First-principles data

crystal & symmetry & method & remark & alloy formation enthalpy from the Fm-3m parent compounds CaSe and PbSe [meV atom⁻¹] \\
\hline
PbCaSe2 & P4/mmm & DFT-PBE & doubtful & 9.247 \\